{"compound": "hexagonal SrIr6SiAs3", "space_group": "No. 187", "system": "neutral iridium monovacancy (10-fold site), 33 atoms/cell", "method": "SCAN+rVV10", "D(E) averaged from about 0.4 eV below to about 0.4 eV above EF [states/eV per atom]": 0.366}
{"compound": "1T-TiTe2", "space_group": "No. 164", "system": "tin-on-tellurium substitution, 1/18 substitution", "method": "vdW-DF3-opt2", "D(E) averaged from about 0.4 eV below to about 0.4 eV above EF [states/eV per atom]": 0.601}
{"compound": "tetragonal Zr8C4O", "space_group": "No. 115", "method": "BLYP", "D(E) averaged from about 0.4 eV below to about 0.4 eV above EF [states/eV per atom]": 0.554}
{"compound": "KAg2", "space_group": "P63/mmc", "method": "OFR2", "D(E) averaged from about 0.4 eV below to about 0.4 eV above EF [states/eV per atom]": 0.271}
{"compound": "tetragonal HfNi2Si2", "space_group": "No. 139", "system": "gold-on-hafnium substitution, 1/5 substitution", "method": "LDA", "D(E) averaged from about 0.4 eV below to about 0.4 eV above EF [states/eV per atom]": 0.524}
{"compound": "tetragonal Ta5Mo3", "space_group": "No. 123", "method": "r2SCAN+SOC", "D(E) averaged from about 0.4 eV below to about 0.4 eV above EF [states/eV per atom]": 0.897}
{"compound": "trigonal MnTa2S4Se2", "space_group": "No. 156", "method": "MS-PBEl", "remark": "not the ground state", "D(E) averaged from about 0.4 eV below to about 0.4 eV above EF [states/eV per atom]": 0.530, "spin polarisation in the vicinity of the Fermi level [%]": 6.32, "largest local magnetic moment (spin contribution) [μB]": 3.192}
{"compound": "tetragonal SrMg6Ge2", "space_group": "No. 123", "method": "rVV10", "D(E) averaged from about 0.4 eV below to about 0.4 eV above EF [states/eV per atom]": 0.357}
{"compound": "hexagonal ScNi6P4", "space_group": "No. 187", "system": "neutral interstitial hydrogen atom, 33 atoms/cell", "method": "HSE06", "D(E) averaged from about 0.4 eV below to about 0.4 eV above EF [states/eV per atom]": 0.297}
{"compound": "monoclinic NbSnTe2SSe", "space_group": "No. 6", "method": "LDA", "D(E) averaged from about 0.4 eV below to about 0.4 eV above EF [states/eV per atom]": 0.374}
{"compound": "PtCoNi6", "space_group": "Pmm2", "method": "r2SCAN", "D(E) averaged from about 0.4 eV below to about 0.4 eV above EF [states/eV per atom]": 1.274, "spin polarisation in the vicinity of the Fermi level [%]": -76.96, "largest local magnetic moment (spin contribution) [μB]": 2.073}
{"compound": "hexagonal Nb3SnS6", "space_group": "No. 182", "system": "neutral sulfur-on-tin antisite, 40 atoms/cell", "method": "r2SCAN+D3(BJ)", "D(E) averaged from about 0.4 eV below to about 0.4 eV above EF [states/eV per atom]": 0.410}
{"compound": "trigonal CoPd", "space_group": "No. 156", "system": "iridium-on-cobalt substitution (site 3 of 3), Ir doping level: 16.7%", "method": "r2SCAN", "D(E) averaged from about 0.4 eV below to about 0.4 eV above EF [states/eV per atom]": 0.863, "spin polarisation in the vicinity of the Fermi level [%]": -50.78, "total spin moment per cell [μB]": 12.48, "largest local magnetic moment (spin contribution) [μB]": 2.196}
{"compound": "hexagonal MoIr3", "space_group": "No. 194", "method": "WC", "D(E) averaged from about 0.4 eV below to about 0.4 eV above EF [states/eV per atom]": 0.642}
{"compound": "Ag12Zn3Al", "space_group": "P4/mmm", "system": "neutral Zn vacancy (site 2 of 2), 32-atom cell", "method": "PBEsol", "D(E) averaged from about 0.4 eV below to about 0.4 eV above EF [states/eV per atom]": 0.291}
{"compound": "tetragonal Hf4MoPd", "space_group": "No. 123", "system": "yttrium-on-hafnium substitution (next to 9 Hf, 1 Mo and 4 Pd), 1/16 substitution", "method": "PBEsol", "D(E) averaged from about 0.4 eV below to about 0.4 eV above EF [states/eV per atom]": 1.169}
{"compound": "orthorhombic La2Rh4ZnGe3", "space_group": "No. 21", "system": "tin-on-germanium substitution (4-fold site), 1/9 substitution", "method": "r2SCAN+SOC", "D(E) averaged from about 0.4 eV below to about 0.4 eV above EF [states/eV per atom]": 0.579}
{"compound": "tetragonal MoPtNi2", "space_group": "No. 139", "method": "SOGGA", "D(E) averaged from about 0.4 eV below to about 0.4 eV above EF [states/eV per atom]": 0.835}
{"compound": "orthorhombic VWB4", "space_group": "No. 47", "method": "r2SCAN", "D(E) averaged from about 0.4 eV below to about 0.4 eV above EF [states/eV per atom]": 0.448, "enthalpy of mixing ΔH_mix from the P6/mmm end members VB2 and WB2 [meV atom⁻¹]": -9.517}
{"compound": "monoclinic Sc2TaC2", "space_group": "No. 15", "method": "HSE06", "D(E) averaged from about 0.4 eV below to about 0.4 eV above EF [states/eV per atom]": 0.287}
{"compound": "tetragonal PdGaAl", "space_group": "No. 107", "method": "MVS", "D(E) averaged from about 0.4 eV below to about 0.4 eV above EF [states/eV per atom]": 0.227}
{"compound": "monoclinic Hf3S2SeTe3", "space_group": "No. 8", "method": "r2SCAN", "D(E) averaged from about 0.4 eV below to about 0.4 eV above EF [states/eV per atom]": 0.134}
{"compound": "monoclinic Ga3NPAs", "space_group": "No. 8", "system": "sulfur-on-arsenic substitution (site 1 of 2), 1/6 substitution", "method": "r2SCAN", "D(E) averaged from about 0.4 eV below to about 0.4 eV above EF [states/eV per atom]": 0.087}
{"compound": "Sn4PtSe10", "space_group": "P-3m1", "system": "neutral Se vacancy (site 4 of 5), 45-atom cell", "method": "rVV10", "D(E) averaged from about 0.4 eV below to about 0.4 eV above EF [states/eV per atom]": 0.259}
{"compound": "cubic IrGe2", "space_group": "No. 225", "system": "silicon-on-germanium substitution, 1/16 substitution", "method": "PBEsol", "D(E) averaged from about 0.4 eV below to about 0.4 eV above EF [states/eV per atom]": 0.441}
{"compound": "Sr2Au4ZnGe3", "space_group": "P-4m2", "system": "neutral C interstitial, 30-atom cell", "method": "r2SCAN", "D(E) averaged from about 0.4 eV below to about 0.4 eV above EF [states/eV per atom]": 0.368}
{"compound": "orthorhombic MnSnSb2O8", "space_group": "No. 65", "method": "HSE06", "remark": "not the ground state", "D(E) averaged from about 0.4 eV below to about 0.4 eV above EF [states/eV per atom]": 0.074, "spin polarisation in the vicinity of the Fermi level [%]": 98.43, "largest local magnetic moment (spin contribution) [μB]": 4.365}
{"compound": "tetragonal La3Ni2N3P2", "space_group": "No. 139", "method": "r2SCAN", "D(E) averaged from about 0.4 eV below to about 0.4 eV above EF [states/eV per atom]": 0.290}
{"compound": "Ni2Se3", "space_group": "R-3c", "system": "(0001) surface, 7.8 Å film", "method": "HSE06", "D(E) averaged from about 0.4 eV below to about 0.4 eV above EF [states/eV per atom]": 0.494}
{"compound": "cubic IrPtSi", "space_group": "No. 216", "system": "germanium-on-silicon substitution, 1/8 substitution", "method": "HSE03", "D(E) averaged from about 0.4 eV below to about 0.4 eV above EF [states/eV per atom]": 0.270}
{"compound": "Zr8Al2C3N3", "space_group": "P-3m1", "system": "B substituting for C (site 1 of 2), 1 in 9", "method": "r2SCAN", "D(E) averaged from about 0.4 eV below to about 0.4 eV above EF [states/eV per atom]": 0.283}
{"compound": "Nb2IrSi2", "space_group": "C2/m", "system": "neutral Ir vacancy, 30-atom cell", "method": "HSE06", "D(E) averaged from about 0.4 eV below to about 0.4 eV above EF [states/eV per atom]": 0.347}